the (11-23)[1-100] symmetric tilt grain boundary in hcp Ru by r2SCAN -> closest Ru-Ru approach 2.43 Å